- WV3S8 [P-6m2]: HSE06+D3(BJ) bulk modulus 66 GPa